DFT results

Within HSE06, Ti$_{2}$WAl$_{3}$ intermetallic (space group Cmmm) is found to have a density of states within about 0.2 eV of the Fermi level of 0.556 states/eV per atom, a shear modulus (Hill average) of 67.40 GPa, a Young's modulus (Hill average) of 175.0 GPa, a Poisson's ratio (Hill average) of 0.298, a longitudinal speed of sound in a polycrystal of 6.053 km/s and a transverse speed of sound in a polycrystal of 3.244 km/s. Within rSCAN, magnesium yttrium silver silicide (Mg$_{3}$Y$_{3}$AgSi$_{2}$) (space group P$\bar{6}$2m) is found to have a density of states within about 0.2 eV of the Fermi level of 0.301 states/eV per atom.